crystal & space group & theory & result \\
\hline
Ru5Rh3 & Amm2 & MACE-MPA-0 (machine-learned potential) & VRH shear modulus G 183.6 GPa; aggregate Young's modulus Y (VRH) 466.8 GPa; Hill-averaged Poisson ratio 0.271; polycrystalline P-wave velocity 6.931 km/s; isotropic aggregate VS 3.884 km/s; θD from elastic constants 535.5 K \\
CsAgSnCl6 & P312 & PET-MAD-S 1.6 (machine-learned potential) & VRH shear modulus G 4.45 GPa; aggregate Young's modulus Y (VRH) 12.19 GPa; elastic modulus C11 24.17 GPa; elastic modulus C12 16.46 GPa; elastic modulus C13 10.56 GPa; elastic modulus C33 18.93 GPa \\
Ga4NP2Bi & Pmm2 & PET-OMat-S (machine-learned potential) & VRH shear modulus G 24.83 GPa; aggregate Young's modulus Y (VRH) 66.35 GPa; Hill-averaged Poisson ratio 0.336; polycrystalline P-wave velocity 4.236 km/s; isotropic aggregate VS 2.105 km/s; θD from elastic constants 255.4 K \\
W8Al3C & P422 & MACE-MPA-0 (machine-learned potential) & VRH shear modulus G 93.67 GPa; aggregate Young's modulus Y (VRH) 256.4 GPa; highest Γ-point phonon frequency of the simulation cell 490.6 cm⁻¹; Hill-averaged Poisson ratio 0.369; polycrystalline P-wave velocity 5.485 km/s; isotropic aggregate VS 2.500 km/s \\